Simulation summary

When the reaction Ir(MeCp)(cod)* + H* → Ir(cod)* + MeCpH* on Ir(111) (MeCpH: 1-methylcyclopentadiene, cod: 1,5-cyclooctadiene) is calculated with harmonic transition-state theory on rev-vdW-DF2 (remark: this method missed its lab check on barriers; the saddle is only one stage's, and another may be higher; DFT didn't follow the whole path), the log10 of the forward rate constant in site⁻¹ s⁻¹ at 200 °C and unit coverages is 4.2, the log10 of the forward rate constant in site⁻¹ s⁻¹ at 300 °C and unit coverages is 5.6, the log10 of the forward rate constant in site⁻¹ s⁻¹ at 400 °C and unit coverages is 6.6 and the log10 of the reverse rate coefficient in s⁻¹ per surface site at 300 °C, for unit coverages of the reacting species is -14.0.
When loss of one H atom from adsorbed NH2 to the surface, forming NH* and H*, on Al-terminated Al3Ti(110) is calculated with harmonic transition-state theory on rev-vdW-DF2 (remark: this method missed its lab check on barriers), the log10(kf/s⁻¹) at 200 °C is 5.4, the log10(kf/s⁻¹) at 300 °C is 6.8, the log10(kf/s⁻¹) at 400 °C is 7.7 and the log10 of the reverse rate coefficient in s⁻¹ per surface site at 300 °C, for unit coverages of the reacting species is 4.3.
When MoNBr* dissociation to MoN* and Br* on the Mo/N termination of β-Mo2N(001) is calculated with harmonic transition-state theory on r2SCAN+rVV10//rev-vdW-DF2 (remark: the same calculation in rev-vdW-DF2 missed its lab check on barriers; the saddle has no imaginary mode on a rigid slab), the log10(kf/s⁻¹) at 200 °C is 4.3, the log10(kf/s⁻¹) at 300 °C is 5.8, the log10(kf/s⁻¹) at 400 °C is 6.8 and the log10 of the reverse rate coefficient in s⁻¹ per surface site at 300 °C, for unit coverages of the reacting species is 9.9.
When Ru(C₂H₅)Cl₃(ads) → RuCl₃(ads) + C₂H₅(ads) on Ru(0001) is calculated with harmonic transition-state theory on r2SCAN+rVV10//rev-vdW-DF2 (remark: the same calculation in rev-vdW-DF2 missed its lab check on barriers; further bonds break past the saddle), the log10(kf/s⁻¹) at 200 °C is 7.7, the log10(kf/s⁻¹) at 300 °C is 8.6, the log10(kf/s⁻¹) at 400 °C is 9.3 and the log10 of the reverse rate coefficient in s⁻¹ per surface site at 300 °C, for unit coverages of the reacting species is 10.2.